formula, space group, system, functional, remark, electron affinity [eV]
LiAgSe, #4, "(100) face, 8.2-Å-thick slab", vdW-DF-cx, -, 3.36
Sr2HfZrO6, #14, "(001) face, 5.9-Å-thick slab", r2SCAN+rVV10, -, 1.58
InGa2PSb2, Imm2, "(010) surface, 8.6 Å film", PBEsol, -, 4.34
alpha-rubidium tetrafluoroaluminate, #127, "(100) face, 7.8-Å-thick slab", PBE, -, 1.55
Ga3P2As, #156, "(11-20) face, 5.8-Å-thick slab", HSE06@PBE, -, 4.78
ordered AlSe0.5S0.5, #186, "freestanding sheet, layer count 3", PBE+D3(BJ), doubtful, 4.22
CrBr2Cl, -, freestanding sheet, PBE, -, 4.55
ordered W0.5Mo0.5S2, #12, "freestanding sheet, layer count 3", PBE+D3(BJ), -, 4.19